Calculated properties

Compound, Space group, System, Theory, Remark, Result
tetragonal Y₂RuCoSi₂, P-4m2, "neutral Co_Y, 24-atom cell", WC, -, DOS near EF (about ±0.4 eV) 0.665 states/eV per atom; spin polarisation near the Fermi level -13.52 %; total spin moment per cell 1.303 μB; maximum spin magnetic moment on a single atom 1.499 μB
hexagonal Rh₃Co₇, P-6m2, "Ni_Rh (site 1 of 2), 16.7% Ni", HSE06, -, DOS near EF (about ±0.4 eV) 0.378 states/eV per atom; spin polarisation near the Fermi level -28.06 %; total spin moment per cell 29.49 μB; maximum spin magnetic moment on a single atom 2.166 μB
Ta4NbVN6, P-6, -, PBEsol, -, DOS near EF (about ±0.4 eV) 0.178 states/eV per atom
CoCu, Pmma, -, PBEsol, -, DOS near EF (about ±0.4 eV) 1.011 states/eV per atom; spin polarisation near the Fermi level -65.26 %; maximum spin magnetic moment on a single atom 1.598 μB
monoclinic La₆Sb₅Se, C2/m, -, BEEF-vdW, doubtful, DOS near EF (about ±0.4 eV) 0.303 states/eV per atom
cubic Hf₂MoPd, Fm-3m, "neutral V_Pd, 32-atom cell", r2SCAN, -, DOS near EF (about ±0.4 eV) 0.565 states/eV per atom
tetragonal Pd₂AuZn, P4/mmm, "neutral Au_Zn, 32-atom cell", HSE06, -, DOS near EF (about ±0.4 eV) 0.196 states/eV per atom
VMo3Ga2C2, P3m1, "neutral C vacancy (next to 6 Mo), 32-atom cell", N12, -, DOS near EF (about ±0.4 eV) 0.580 states/eV per atom